Computed values

Task: estimate the r2SCAN+rVV10 result for an isolated slab with 8 metal-atom layers built from bulk P42/nmc Hf₀.₅Zr₀.₅O₂ in the (112) orientation (1 HCl adsorbed on each side of the slab per 37 Å² cell, Hf and Zr on alternating planes, indexed to a 3.6 × 3.6 × 5.2 Å bulk cell) (remark: not checked against measurements; it may have no barrier to the lower form; sensitive to the arrangement of H; only metastable).
Answer: change from the bulk in the spacing between cation layers 7 and 8 (counted from the face with the higher vacuum level) -7.0 %